DFT results

hydroxylated m-HfO$_{2}$(-111) (2.3 terminal OH nm⁻², 2.3 bridging OH nm⁻²), reaction O-H* + GeCl4 → O-GeCl3* + HCl (first ligand exchange), 1.31 nm² supercell
functional: transition-state theory on HSE06-D3(BJ)//r2SCAN+rVV10
remark: r2SCAN+rVV10 missed its lab check on barriers; other bonds change too; the products lie above the transition state; the saddle may be that of another motion
log10 of k in s⁻¹ for the step from an intermediate over the barrier at 100 °C: -1.8
log10 of k in s⁻¹ for the step from an intermediate over the barrier at 200 °C: 1.5
log10 of k in s⁻¹ for the step from an intermediate over the barrier at 300 °C: 3.6
log10 of k in s⁻¹ for the step from an intermediate over the barrier at 400 °C: 5.1

hexagonal La$_{2}$O$_{3}$ (space group P-3m1), C$_{La}$, spin magnetic moments of 0 and 1 μB in charge states -1 and -2, respectively, metastable in charge state -1
functional: r2SCAN
remark: it has rearranged away from the named sites; one charge is never the lowest (negative U); the same atoms are lower as another defect; the host also self-traps holes; such barriers missed their lab check, and real ones can be far lower
classical barrier to hole trapping by the defect in charge state -2, from configuration-coordinate curves: 1.15 eV

CH$_{3}$C(CH$_{3}$)N* → CH$_{3}$C(CH$_{2}$)N* + H* step on the (101) face of Al/Cu-terminated θ-CuAl$_{2}$
functional: rev-vdW-DF2
remark: not checked against measurements
reaction energy at infinite separation of the adsorbed species: 0.32 eV

near-interface oxygen interstitial in a-HfO$_{2}$/ML-MoS$_{2}$, 0.1 Å into the monolayer MoS2 from interface 2, bonded to 3 Hf at charge +2, bonded to 3 Hf at charge -2
functional: TASK
remark: one site in one model; includes a wider rearrangement of the stack; the defect moves or rebonds away from this site; the same calculation in HSE06 missed its lab check
trap energy above the valence band of 1L MoS$_{2}$, +2/0 transition: 0.24 eV

zinc-blende GaAs (space group F-43m), Se on As's site next to a vacancy of Ga, charge -1, spin 1/2, about Cs symmetry, nucleus: As with 4 Ga at 2.45 to 2.47 Å, 4.16 Å from the atom with the most spin, mean of 2 alike
functional: r2SCAN on HSE06 geometries
remark: probably depends on the cell's size; the isotropic part lacks core polarization; in a test radical the isotropic part was over 25% off the all-electron value
Fermi contact hyperfine constant of ⁷⁵As: 9.96 MHz
⁷⁵As anisotropic hyperfine constant b (A∥ = a + 2b): 9.10 MHz

ordered Hf$_{0.5}$Zr$_{0.5}$O$_{2}$ (space group Pc), nearest-neighbor Sc$_{Hf}$–H$_{i}$ pair, polar orthorhombic phase, Hf and Zr in alternate (001) planes, charge +1, spin 1/2, about C1 symmetry, nucleus: Sc with 7 O at 2.05 to 2.32 Å and 1 H at 2.28 Å, part of the defect, 2.15 Å from the atom with the most spin
functional: r2SCAN on HSE06 geometries
remark: not checked against measurements
C$_{Q}$(⁴⁵Sc): -16.5 MHz

monoclinic ZrO$_{2}$ (space group P2$_{1}$/c), nearest-neighbor F$_{O}$–Sc$_{Zr}$ pair, charge-state-specific ground-state geometry
functional: HSEsol
remark: not checked against measurements
(1+/0) donor level above the valence band: 0.26 eV
pressure derivative of the (+1/0) level position above the valence-band maximum: 6 meV/GPa
pressure coefficient of the energy separation from the (+1/0) level up to the CBM: 1 meV/GPa

densified amorphous SiO$_{2}$ network, reaction Si-O + NH3 → Si-NH2 + H-O of one molecule with one Si-O bond, before reaction, molecule adjacent to a single bond of length 1.64 Å selected for low TS energy, target Si bound to 4 O, departing O bound to 2 Si with a bond angle of 122°
functional: r2SCAN+rVV10
remark: the glass is a bond-switching model
d(Si–O) between the attacked and leaving atoms: 1.69 Å
Si(attacked)–N(molecule) distance: 2.05 Å
internuclear distance r from the transferred H to the N of the attacking molecule: 1.02 Å
leaving O–transferred H separation: 2.36 Å

bixbyite In$_{2}$O$_{3}$ (space group Ia-3), nearest-neighbor Mg$_{In}$–F$_{i}$ pair, charge -1, spin 1/2, on the In site with 6 O at a mean 2.18 Å, about C1 symmetry, nucleus: In with 5 O at 2.12 to 2.20 Å and 1 F at 2.13 Å, 3.11 Å from the atom with the most spin
functional: PBEsol on HSE06 geometries
remark: a lower, rearranged state exists; the isotropic part lacks core polarization
isotropic part of the ¹¹⁵In hyperfine interaction: -8.23 MHz
anisotropic ¹¹⁵In hyperfine interaction constant b (A∥ = a + 2b): -0.25 MHz

Ru substituting for Sc at the Σ11 (113)[1-10] symmetric tilt grain boundary in L12 Al3Sc, 0.9 solute atoms per nm²
functional: PBEsol + Landauer transport
remark: the same calculation in r2SCAN missed its lab check on pure metals' clean boundaries; may not be converged
increase in resistance-area product over the clean boundary: 0.010 fΩ m²
resistance-area product: 1.72 fΩ m²
1 − T̄ (T̄ = mean electron transmission probability): 49.8 %
ballistic Landauer conductance per unit area: 0.2886 ×10¹⁵ S/m²

reaction Ru(PhEt)(chd)(g) + 28 H2O(g) → Ru(s) + 14 CO2(g) + 37 H2(g), PhEt: ethylbenzene, chd: 1,3-cyclohexadiene
functional: rev-vdW-DF2
remark: this method missed its lab check, putting depositions too far uphill
reaction energy (electronic): 12.92 eV
Gibbs reaction energy at 200 °C, all gases at 1 bar each: -4.93 eV
Gibbs reaction energy at 300 °C, all gases at 1 bar each: -7.28 eV
Gibbs reaction energy at 400 °C, all gases at 1 bar each: -9.74 eV

Ni3Si (space group Pm-3m), Mo on Ni's site
functional: r2SCAN
remark: not checked against measurements
defect formation energy of dissolved Mo, chemical potentials fixed by bulk Mo and bulk Ni: 1.71 eV

non-crystalline In–Ga–Zn oxide with [In]:[Ga]:[Zn] = 3:2:1, O atom (bonded to 3 In and 1 Ga; 3.69 Å from the defect) at interstitial H (charge -1; as H on metal; nearest metals Zn at 1.8 Å, In at 1.9 Å, Ga at 2.6 Å, Ga at 3.0 Å and In at 3.0 Å)
functional: HSE06 on r2SCAN geometries
remark: such values missed their lab check; a learned potential made the glass; usually not the lowest form at this charge
¹⁷O NMR quadrupolar coupling parameter C_Q: -3.90 MHz

CH$_{3}$ on Al-terminated Al$_{3}$Ta(110) with 3.6 preadsorbed N(CH$_{3}$)$_{2}$ per nm², surface cell area 1.4 nm²
functional: RPBE//rev-vdW-DF2
remark: the same calculation in rev-vdW-DF2 missed its lab check on clean surfaces
surface binding energy of the adsorbate, E$_{b}$ (negative if bound): -1.43 eV
adsorption energy relative to that on the clean surface (positive = destabilized): 0.36 eV

Ga_Cd-doped wurtzite CdS (P63mc, 6.25% of Cd sites, 1.2×10²¹ cm⁻³), ordered array of charge-neutral dopants, undoped lattice constants from r2SCAN+rVV10
functional: r2SCAN
remark: the same calculation in HSE06 missed its lab check
SOC-induced change in the optical effective mass (undoped host, rigid-band approximation, same electron concentration): 0.0 %

cubic Rh (space group Fm-3m), uniaxial strain ⊥ (110), zero transverse strain
functional: PBEsol
remark: past the first instability in r2SCAN
true tensile stress σ at ε = 12%: 34.7 GPa
true tensile stress σ at ε = 15%: 37.0 GPa
true tensile stress σ at ε = 18%: 37.9 GPa
true tensile stress σ at ε = 21%: 37.9 GPa
true tensile stress σ at ε = 24%: 37.7 GPa
true tensile stress σ at ε = 27%: 37.7 GPa